GeSb2Se2Te2 (R3m), Al dopant on a Ge site (Al_Ge), 1 in 4 by DFT (LDA) (remark: doubtful: it includes the strain energy of another functional's geometry) => energy of substitution -0.4 eV
YRu2Si2 (I4/mmm), Ge dopant on a Si site (Ge_Si), 1 in 10 by rev-vdW-DF2 (remark: doubtful: it includes the strain energy of another functional's geometry) => energy of substitution 0.7 eV
Hf2Si3C5 (P3m1), Zr dopant on a Hf site (Zr_Hf) (site 1 of 2), 1 in 8 by DFT-PBEsol => energy of substitution 0.3 eV
InAl2BSb4 (R3m), Si dopant on a B site (Si_B), 1 in 4 by PET-MAD-S 1.6 (machine-learned potential) => energy of substitution -1.4 eV
coesite (SiO2) (C2/c), Sb substituting for Si (site 2 of 2), 1 in 8 by DFT-PBEsol (remark: doubtful) => energy of substitution 6.0 eV
HfTiSbP (P63mc), C dopant on a P site (C_P), 1 in 8 by MACE-MPA-0 (machine-learned potential) => energy of substitution 1.5 eV
ZnSnAs2 (P-4m2), Au dopant on a Zn site (Au_Zn), 1 in 8 by PBE+D3(BJ) (remark: doubtful: it includes the strain energy of another functional's geometry) => energy of substitution 1.1 eV
SnGe4C (P3m1), Ga dopant on a Sn site (Ga_Sn), 1 in 4 by DFT-r2SCAN => energy of substitution -0.8 eV
ordered Mg0.375Zn0.625O (Cm), Al dopant on a Zn site (Al_Zn) (site 4 of 4), 1 in 10 by DFT (LDA) (remark: doubtful: it includes the strain energy of another functional's geometry) => energy of substitution -2.6 eV
La5YO9 (Cm), N dopant on an O site (N_O) (site 1 of 9), 1 in 18 by DFT-PBEsol => energy of substitution 5.6 eV
MnP-type CoP, Ni dopant on a Co site (Ni_Co), 1 in 16 by DFT (LDA) (remark: doubtful: it includes the strain energy of another functional's geometry) => energy of substitution 0.6 eV
SbSBr (Pnma), P dopant on a S site (P_S), 1 in 8 by PBE+D3 (remark: doubtful: it includes the strain energy of another functional's geometry) => energy of substitution 1.9 eV
TlGaSeTe (P-6m2), As substituting for Te, 1 in 8 by DFT (LDA) (remark: doubtful: it includes the strain energy of another functional's geometry) => energy of substitution 0.8 eV
A15 V3Al, Pb dopant on an Al site (Pb_Al), 1 in 8 by DFT-PBE => energy of substitution 1.3 eV
CuZn2GaS4 (I-42m), Sn dopant on a Ga site (Sn_Ga), 1 in 4 by PET-OMat-S (machine-learned potential) => energy of substitution 1.7 eV
trirutile MgSb2O6, F dopant on an O site (F_O) (site 1 of 2), 1 in 24 by DFT-r2SCAN => energy of substitution 0.4 eV
Y2Sc3N5 (C2/m), O dopant on a N site (O_N) (next to 3 Sc and 3 Y), 1 in 15 by SevenNet-0 (machine-learned potential) => energy of substitution -3.0 eV
Hf3C2N (C2/m), Ta substituting for Hf (site 1 of 2), 1 in 15 by PET-OMat-S (machine-learned potential) => energy of substitution 1.0 eV
Ga4Al2P5N (C2), Si dopant on an Al site (Si_Al), 1 in 6 by rev-vdW-DF2 (remark: doubtful: it includes the strain energy of another functional's geometry) => energy of substitution 1.6 eV
ordered Sn0.75Ge0.25O2 (C2/m), Sb dopant on a Sn site (Sb_Sn) (site 1 of 2), 1 in 12 by DFT-r2SCAN (remark: doubtful) => energy of substitution 1.8 eV
GeTiO3, Al dopant on a Ge site (Al_Ge) in a sheet, 1 in 6 by DFT-PBE (remark: doubtful: it includes the strain energy of another functional's geometry) => energy of substitution -2.1 eV
beta-GaSe, I dopant on a Se site (I_Se), under +2.4% of biaxial strain in the (0001) plane, 1 in 16 by r²SCAN+D3(BJ) (remark: doubtful: it includes the strain energy of another functional's geometry) => energy of substitution 1.4 eV
Ca4GeN4 (P21/c), Al substituting for Ge, 1 in 4 by DFT-r2SCAN (remark: doubtful: it includes the strain energy of another functional's geometry) => energy of substitution -0.3 eV
NiCuSi (F-43m), Ag substituting for Cu, 1 in 8 by PET-OMat-S (machine-learned potential) => energy of substitution 0.8 eV
ReO3 (P6322), Nb dopant on a Re site (Nb_Re), under +1.5% of biaxial strain in the (0001) plane, 1 in 6 by DFT-PBEsol => energy of substitution -3.0 eV
C15 MgZn2, Li dopant on a Zn site (Li_Zn), 1 in 16 by PET-OMat-S (machine-learned potential) => energy of substitution -0.4 eV
Bi3SbTe6 (Cm), As dopant on a Te site (As_Te) (site 3 of 6), 1 in 18 by PET-OMat-S (machine-learned potential) (remark: doubtful: it includes the strain energy of another functional's geometry) => energy of substitution 0.8 eV
RbLiS (P4/nmm), Cl dopant on a S site (Cl_S), 1 in 8 by PET-OMat-S (machine-learned potential) => energy of substitution -0.5 eV
Nb, substitutional Li impurity (Li_Nb), 1 in 32 by PET-OMat-S (machine-learned potential) => energy of substitution 1.5 eV
SnZnTe2 (R3m), Cu dopant on a Zn site (Cu_Zn), 1 in 7 by r²SCAN+D3(BJ) => energy of substitution 0.9 eV
Li2Cu2SeTe (P4mm), Bi substituting for Te, 1 in 4 by PET-OMAD-S (machine-learned potential) => energy of substitution 1.3 eV
SnBiSbTe4, Al dopant on a Sn site (Al_Sn) in a sheet, 1 in 4 by PET-OMat-S (machine-learned potential) => energy of substitution 0.2 eV